First-principles data

DFT-r2SCAN predicts that LaLuAl2O6 [I-42m] (remark: doubtful: it includes the strain energy of another functional's geometry) has a formation energy from the elements of -3.65 eV/atom.